r²SCAN-D4/SMD//B3LYP-D4 run on aq. reaction producing CH3COOH + SiH(OH)2(SiH3) from CH3C(O)OOH + SiH2(OH)(SiH3), undissociated molecules at 1 mol/L in pure water, no explicit solvent (remark: checked against only a few measurements) finished: G(products) − G(reactants) at 25 °C = -425.7 kJ mol⁻¹